First-principles data

crystal & symmetry & theory & volume [Å³ per atom] \\
\hline
Bi1 Cu3 Se4 & C2/m & HISS & 21 \\
KRbAl2S4 & Pm & PET-OMAD-S (machine-learned potential) & 30 \\